A magnesium atom occupying a boron lattice site neighboring a carbon atom occupying a nitrogen lattice site in zinc-blende BN (charge -1, spin 1/2, about C3v symmetry, nucleus: N with 3 B at 1.50 Å and 1 Mg at 1.83 Å, 3.04 Å from the atom with the most spin, mean of 3 alike) was studied in DD-PBE0 on HSE06 geometries, where its isotropic ¹⁴N hyperfine coupling a equals 2.07 MHz, its axial ¹⁴N hyperfine coupling b (A∥ = a + 2b) equals 0.93 MHz, its quadrupole coupling eQVzz/h of ¹⁴N equals -3.39 MHz and its net spin on the atom (in its Voronoi cell) equals 0.012 electrons.
Within r²SCAN on HSE06 geometries, a vacant aluminum site neighboring a gallium atom occupying an aluminum lattice site in wurtzite AlN (charge 0, spin 3/2, about Cs symmetry, nucleus: N with 2 Al at 1.86 Å and 1 Ga at 1.92 Å, 3.44 Å from the atom with the most spin) (remark: in a test radical the isotropic part was over 25% off the all-electron value) is found to have an isotropic ¹⁴N hyperfine coupling a of 17.7 MHz and an axial ¹⁴N hyperfine coupling b (A∥ = a + 2b) of 10.6 MHz.